HSE06 on r²SCAN geometries run on amorphous InGaZnO4, O atom (neighbours Zn at 1.96 Å (which has 4 O), Zn at 1.97 Å (4 O), In at 2.06 Å (4 O); 2.31 Å from the defect) at interstitial H (charge -1; as H on metal; nearest metals In at 1.8 Å, Zn at 2.0 Å, In at 2.2 Å, In at 2.7 Å and Zn at 2.8 Å) (remark: such values missed their lab check; a learned potential made the glass; usually not the lowest form at this charge) finished: ¹⁷O C_Q = -5.00 MHz, ηQ = 0.51
RPBE ΔSCF on r²SCAN+rVV10 geometries run on gaseous 2,2,6,6-tetramethyl-3,5-heptanedione (enol) (Hthd), C atom (bonded to 3 H and C; C-C 1.54 Å; the higher in binding energy of 2 such; one of 2 alike), gas phase, single molecule finished: C 1s CEBE (vs. vacuum, calibrated to one measured line) = 290.37 eV, C 1s binding energy shift relative to C bonded to 4 H in gas-phase CH4 = -0.47 eV
r²SCAN+rVV10 run on vacuum-separated Hf0.5Zr0.5O2 (001) slab containing 6 cation planes and constructed from the non-centrosymmetric orthorhombic structure (space group Pca2_1), polar axis c, Hf and Zr in alternate planes, at -1.5% biaxial strain, bare, faces named by its polarization as cut (remark: not checked against measurements) finished: tension-positive in-plane stress of the strain-matched bulk in the direction of the 4.96 Å cell edge = -7.48 GPa, normal stress in the film plane at 90° to the 4.96 Å cell edge for bulk material under identical strain (compression negative) = -7.88 GPa, abs(σxy) of the bulk at equal strain (x ∥ 4.96 Å cell edge, xy = film plane) = 0.11 GPa
r2SCAN run on F interstitial at the asymmetric 70° (10 -6 -4 1)/(8 -6 -2 -9) grain boundary in hcp Ru, ML-potential energy ranking 42 of 79 (1 = lowest energy), solute loading 0.99 atoms per nm² (remark: it moved off that site as it relaxed) finished: minimum F–Ru separation = 2.11 Å, F solute Bader net charge = -0.73 e, atomic volume of the F solute (Voronoi) = 12.1 Å³